Q: What does r²SCAN give for K2Mg3SiP4 (C222, No. 21)?
A: The calculated density is 2.07 g/cm3, the energy relative to competing phases is 29 meV atom⁻¹ and the atomisation energy per atom is 3.19 eV atom⁻¹.

Task: estimate the r²SCAN result for the Re-Co compound Re3Co (P63/mmc, No. 194).
Answer: calculated density 18.93 g/cm3, energy relative to competing phases -9 meV atom⁻¹, atomisation energy per atom 6.85 eV atom⁻¹ and electronic density of states at the Fermi level N(EF) 0.68 per eV per atom

Task: estimate the r²SCAN+rVV10 result for LuRuGe (Pnma).
Answer: calculated density 10.96 g/cm3, energy relative to competing phases 39 meV atom⁻¹, atomisation energy per atom 5.89 eV atom⁻¹ and electronic density of states at the Fermi level N(EF) 0.77 per eV per atom

Task: estimate the r²SCAN result for C15 TaV2 (Fd-3m, No. 227).
Answer: calculated density 10.50 g/cm3, energy relative to competing phases 15 meV atom⁻¹, atomisation energy per atom 5.89 eV atom⁻¹ and electronic density of states at the Fermi level N(EF) 1.72 per eV per atom

Q: What does r²SCAN give for the zirconium tantalum nitride ZrTa3N6 (P21/m, No. 11)?
A: The calculated density is 11.63 g/cm3, the energy relative to competing phases is 47 meV atom⁻¹, the atomisation energy per atom is 7.19 eV atom⁻¹ and the electronic density of states at the Fermi level N(EF) is 0.13 per eV per atom.

Q: What does r²SCAN give for Ba4S3Cl (Cmmm, No. 65)?
A: The calculated density is 4.33 g/cm3, the energy relative to competing phases is 6 meV atom⁻¹, the atomisation energy per atom is 4.67 eV atom⁻¹ and the electronic density of states at the Fermi level N(EF) is 0.27 per eV per atom.

Task: estimate the r²SCAN result for the Na-Ba-Hg compound Na5BaHg2 (Immm, No. 71).
Answer: calculated density 4.01 g/cm3, energy relative to competing phases 8 meV atom⁻¹, atomisation energy per atom 1.26 eV atom⁻¹ and electronic density of states at the Fermi level N(EF) 0.46 per eV per atom

Q: What does r²SCAN give for the Fe-Co-Ga compound Fe3Co4Ga (Im-3m, No. 229)?
A: The calculated density is 8.56 g/cm3, the energy relative to competing phases is 20 meV atom⁻¹, the atomisation energy per atom is 4.69 eV atom⁻¹ and the electronic density of states at the Fermi level N(EF) is 0.18 per eV per atom.